{"formula": "Cd₃ZnS₄", "sg": "Amm2, No. 38", "case": "neutral oxygen at an interstitial site (Oᵢ), 32-atom supercell, elemental reference states", "xc": "DFT-LDA", "remark": "doubtful: it includes the strain energy of another functional's geometry", "formation enthalpy [eV]": -0.68}
{"formula": "In₃GaAl₃N₇", "sg": "R3m, No. 160", "case": "neutral aluminum-site vacancy (VAl) (site 2 of 3), 42-atom supercell, elemental reference states", "xc": "r2SCAN+D4", "formation enthalpy [eV]": 8.41}
{"formula": "NaTlO₂", "sg": "P6₃/mmc, No. 194", "case": "neutral oxygen-site vacancy (VO), 32-atom supercell, elemental reference states", "xc": "SevenNet-0 (machine-learned potential)", "remark": "doubtful", "formation enthalpy [eV]": 2.15}
{"formula": "PbSnS2", "sg": "R-3m", "case": "neutral S-on-Sn antisite, 32-atom cell, from the pure elements", "xc": "DFT (PBEsol)", "formation enthalpy [eV]": 2.42}